Simulation summary

formula  space group  case  theory  remark  result  measured
TiZnBi  -  film with its surfaces parallel to the (001) planes, t_film ≈ 14 Å, surface ∥ parent {001}_tet, Sb replacing the outermost Bi  HSE06  -  vacuum work function 4.35 eV  -
MnAsS4  #12  2D form, 2 layers thick  rVV10  -  vacuum work function 5.84 eV  -
SrMgZn2F8  #65  gallium on the zinc site (Ga_Zn), 1 of 8 replaced  AM05  doubtful: it includes the strain energy of another functional's geometry  substitutional energy 1.25 eV  -
cementite-type Cr3C (010)  -  film thickness 13.2 Å  HSE12s  -  calculated band-gap energy 0.00 eV  -
TiNbMnRu  #99  -  r2SCAN+rVV10  -  near-Fermi-level density of states (DOS, window half-width ≈ 0.4 eV) 0.320 states/eV per atom  -
NiIn4  #166  magnesium on the indium site (Mg_In) (12-fold site), 1 of 28 replaced  PBEsol  -  near-Fermi-level density of states (DOS, window half-width ≈ 0.4 eV) 0.449 states/eV per atom  -
Co (cobalt metal)  #225  -  BLYP  -  calculated band-gap energy 0.00 eV  band gap 0 eV (A1, metallic, no gap)
LaCuCoP2 (100)  #119  film thickness 5.9 Å  HSEsol  -  calculated band-gap energy 0.00 eV  -
AlInB4N2Sb4  Cm  -  HSE06  doubtful: it includes the strain energy of another functional's geometry  E_mix (ref. AlB2NSb2 and InB2NSb2, both P3m1) -13.36 meV atom⁻¹  -
double perovskite Ca2FeOsO6  P21/c  (010) surface, 8.3 Å film  PBEsol  doubtful  vacuum work function 4.65 eV  -
Ti2Co3Si  P63/mmc  (10-10) surface, 12.4 Å film  SOGGA  -  near-Fermi-level density of states (DOS, window half-width ≈ 0.2 eV) 1.075 states/eV per atom  -
SrCaMnO4  #107  neutral strontium vacancy (V_Sr), supercell size: 28 atoms  HSE06  -  calculated widest DOS gap near the Fermi level EF 1.326 eV; calculated E_gap (HOMO-LUMO) 0.402 eV; total magnetization of the cell 0.000 μ_B; maximum site-projected spin moment 2.623 μ_B  -
zircon-type gadolinium orthovanadate  -  yttrium on the gadolinium site (Y_Gd), 1 of 6 replaced  r²SCAN  -  total magnetization of the cell 35 μ_B; maximum site-projected spin moment 6.751 μ_B  -
HfZrNb2N4  #156  -  HSE12s  -  near-Fermi-level density of states (DOS, window half-width ≈ 0.4 eV) 0.198 states/eV per atom  -
NbZnGa  P4/nmm  (001) surface, 13.6 Å film  PBEsol  -  near-Fermi-level density of states (DOS, window half-width ≈ 0.2 eV) 0.516 states/eV per atom  -
Ga4Al3P2As5  #1  carbon on the phosphorus site (C_P) (next to 2 Al and 2 Ga), 1 of 4 replaced  HSE06  -  calculated widest DOS gap near the Fermi level EF 1.685 eV; calculated E_gap (HOMO-LUMO) 0.000 eV  -
Al3BP2As2  Pmm2  Cd substituting for Al (next to 4 As), 1 in 12  HSE06  -  calculated widest DOS gap near the Fermi level EF 1.132 eV; calculated E_gap (HOMO-LUMO) 0.000 eV  -
Li3PS3O  #8  -  r²SCAN  doubtful: the cell and its end members may not have kept one structure  E_mix (ref. Li3PO4 and Li3PS4, both I-42m) 40.68 meV atom⁻¹  -
BeZnS2  I-42d  neutral Zn vacancy, 32-atom cell  PBEsol+SOC  doubtful: the moment doesn't fit the electron count, so bands are partly filled on this k-mesh  total magnetization of the cell 1.115 μ_B; maximum site-projected spin moment 0.163 μ_B; largest magnitude of the atomic orbital moment μL 0.001 μ_B  -
Ca2LaGa6  P-31m  neutral Ca vacancy, 54-atom cell, from the pure elements  HSE06  doubtful: it includes the strain energy of another functional's geometry  E_f 3.32 eV  -
CoAl3 (0001)  #194  film thickness 7.5 Å  rVV10  -  near-Fermi-level density of states (DOS, window half-width ≈ 0.2 eV) 0.613 states/eV per atom  -
Ca2Pd4SnGe3  #21  gallium on the germanium site (Ga_Ge) (4-fold site), 1 of 9 replaced  HSE06  doubtful: it includes the strain energy of another functional's geometry  substitutional energy -0.39 eV  -
Mg2NbPd3 (110)  #123  film thickness 10.3 Å  SG4  doubtful  near-Fermi-level density of states (DOS, window half-width ≈ 0.2 eV) 0.515 states/eV per atom  -
K2PuCl6  C2/m  F substituting for Cl (2-fold site), 1 in 24  HSE06  -  total magnetization of the cell 16 μ_B; maximum site-projected spin moment 4.250 μ_B  -
MgLuAlO4 (11-20)  #160  film thickness 6.7 Å  BEEF-vdW  -  E_vac − E_CBM 2.61 eV  -
Hf2Si (dihafnium silicide)  #140  palladium on the silicon site (Pd_Si), doped with 25% palladium  WC  -  near-Fermi-level density of states (DOS, window half-width ≈ 0.4 eV) 0.719 states/eV per atom  -
In2Al2AsSb3 (010)  #1  film thickness 11.0 Å  optPBE-vdW  -  calculated minimum direct band gap 0.821 eV  -
Cd3Zn3Se5Te  #156  iodine on the selenium site (I_Se) (site 2 of 5), 1 of 15 replaced  PBEsol  -  substitutional energy 1.05 eV  -
LaRu2B2  #70  -  r2SCAN+SOC  doubtful: it includes the strain energy of another functional's geometry  ΔEf -0.60 eV atom⁻¹  -
TaW2Mo2  R-3m  (0001) surface, 13.7 Å film  PBEsol  -  surface energy σ 3.40 J/m2  -
In4Al2P3As3  #146  -  MS0  -  calculated band-gap energy 1.03 eV  -
ZrAu2Ga  #225  -  HSE06  -  calculated band-gap energy 0.00 eV  -